Simulation summary

[RPBE ΔSCF on r2SCAN+rVV10 geometries] adsorbate-free W (110) facet, surface W atom (bonded to 10 W, and to 5 C of the adsorbate; 0.3 Å above the adsorbate-free surface's top heavy atom) beside the adsorbed product of the step C5H5* → C5H4* + H* (earlier: Cp is adsorbed alone), adsorbate coverage of 0.88 per nm² (remark: its lab check passed, but had no case like this; the product may have lower forms): W 4f7/2 BE (vs. EF, one-point calibration to experiment) = 31.71 eV, W 4f7/2 BE shift from the substrate signal = 0.32 eV